Calculated properties

ωB97M-V//ωB97X-D3(BJ) run on gas-phase reaction Ru(EtCp)(dmpd) + Si(NH2)4 → Ru(EtCp)(NH2) + Si(NH2)3(CH(C(CH2)(CH3))2), second reactant: a molecular model of an amino group; surface modeled: silicon nitride; dmpd: 2,4-dimethylpentadienyl (remark: not checked against measurements; another of the model's groups binds in the highest saddle, which may lie too low) finished: H(TS) − ΣH(isolated starting reactants) at 298 K for step 1 of 2 on the singlet path = 198.3 kJ mol⁻¹
PW6B95-D3(BJ)//ωB97X-D3(BJ) run on vapor-phase exchange reaction [Ti(N(CH3)2)4] + SiH2Cl2 → [TiH(N(CH3)2)3] + SiHCl2N(CH3)2 (remark: not checked against measurements) finished: H(TS) − ΣH(isolated starting reactants) at 298 K for step 1 of 2 on the singlet path = -14.3 kJ mol⁻¹
PW6B95-D3(BJ)//ωB97X-D3(BJ) run on vapor-phase ligand metathesis of RhF6 with SiH2I2 giving RhF5I and SiH2FI (remark: not checked against measurements; DFT didn't confirm the whole path) finished: enthalpy of TS 2 of 2 at 298 K relative to the separated reactants, quartet surface = -192.0 kJ mol⁻¹
r2SCAN-D4//ωB97X-D3(BJ) run on gas-phase ligand exchange Cu(hfac)(cod) + BH3 → CuH(cod) + BH2OC(CF3)(CHC(CF3)(O)), cod: 1,5-cyclooctadiene, hfac: hexafluoroacetylacetonate (remark: not checked against measurements) finished: H(TS) − ΣH(isolated starting reactants) at 298 K for step 2 of 2 on the singlet path = 84.1 kJ mol⁻¹
PBE0-D3(BJ)//ωB97X-D3(BJ) run on gas-phase silylation Cu(dmap)2 + SiHCl3 → Cu(SiCl3)(dmap) + Hdmap, Hdmap: 1-dimethylamino-2-propanol, dmap: 1-dimethylamino-2-propoxide (remark: not checked against measurements) finished: H(TS) − H(separated reactants) at 298 K, doublet path, step 1 of 2 = 3.8 kJ mol⁻¹
ωB97M-V//ωB97X-D3(BJ) run on gas-phase silylation Pt(acac)2 + SiH2Cl2 = Pt(SiHCl2)(acac) + Hacac, Hacac: acetylacetone (enol), acac: acetylacetonate (remark: not checked against measurements) finished: H(TS) − ΣH(isolated starting reactants) at 298 K for step 1 of 2 on the singlet path = 101.7 kJ mol⁻¹
r2SCAN-D4//ωB97X-D3(BJ) run on gas-phase ligand exchange Pt(CH3)2(cod) + AlI3 → Pt(CH3)(cod)I + Al(CH3)I2, cod: 1,5-cyclooctadiene (remark: not checked against measurements; the saddle lies below the separated products; part of the path wasn't followed, so the barrier may be higher) finished: enthalpy change from the separated reactants to the singlet activated complex at 298 K = -53.7 kJ mol⁻¹
PW6B95-D3(BJ)//ωB97X-D3(BJ) run on the gas-phase protolysis ScCp3 + N2H4 → Sc(NH2NH)Cp2 + CpH (remark: the same calculation in ωB97M-V missed its lab check on activation energies) finished: H(TS) − ΣH(isolated starting reactants) at 298 K for step 1 of 2 on the singlet path = 8.5 kJ mol⁻¹